| Compound | Space group | Case | Method | Substitution energy E_sub [eV] |
|---|---|---|---|---|
| Mg5YPt | Cmcm | Ca substituting for Mg (10-fold site), 1 in 30 | PET-OMat-S (machine-learned potential) | 0.06 |